* interstitial hydrogen near the interface between amorphous Al₂O₃ and the underlying amorphous In₃GaZn₂O₈, 5.8 Å inside a-Al₂O₃ from interface 1, coordinated by 1 O (q = +1) or 2 Al (q = -1): HSE06 (remark: one site in one model; shallow levels aren't counted; its depth differs with its charge) stable charge across the gap of amorphous In3GaZn2O8 1 e
* substitutional tungsten (W_In) with additional hydrogen near the a-HfO₂/a-In₃GaZn₂O₈ heterointerface, at a depth of 1.3 Å in amorphous In₃GaZn₂O₈ from interface 1: r2SCAN (remark: one site in one model; shallow levels aren't counted; includes a wider rearrangement of the stack; its depth differs with its charge) stable charge across the gap of amorphous In3GaZn2O8 4 e